First-principles data

Q: What does r2SCAN on r2SCAN+rVV10 geometries give for a C atom (in C12H34N4Zr; bonded to 3 H and N; C-N 1.46 Å; one of 3 alike) of reacted Zr(NEtMe)4 (turned into C12H34N4Zr (with H2 from the slab, on O)) on α-cristobalite SiO2(101) surface with 4.9 single silanol groups per nm² (coverage 0.61 per nm²) (remark: other products may be lower)?
A: The Bader charge of C (ground state) is 0.35 e, the Bader charge of C (with the core hole, counting its charge) is -0.77 e, the adsorbate's gain of Bader electrons with the core hole (which overstates the charge transfer) is 0.09 and the range of the initial-state C 1s shifts over the like atoms (highest less lowest) is 0.35 eV.

Q: What does r2SCAN on r2SCAN+rVV10 geometries give for a C atom (bonded to 2 O and C, and to Mo of the surface) of intact adsorbed CF3COOH on bare Mo(110) surface (coverage 0.89 per nm²)?
A: The Bader charge of C (ground state) is 0.75 e, the Bader charge of C (with the core hole, counting its charge) is -0.05 e and the adsorbate's gain of Bader electrons with the core hole (which overstates the charge transfer) is 0.64.